am-Ga2O3, Ga atom (bonded to 4 O; 3.50 Å from the defect) at interstitial H (charge -1; as H on metal; nearest metals Ga at 1.5 Å, Ga at 2.9 Å, Ga at 2.9 Å, Ga at 3.0 Å and Ga at 3.3 Å) by DFT (r2SCAN) (remark: such values missed their lab check; a learned potential made the glass; usually not the lowest form at this charge; the sign means little, as η is near 1) → C_Q (e²qQ/h) of ⁷¹Ga 13.2 MHz, EFG asymmetry parameter η 0.94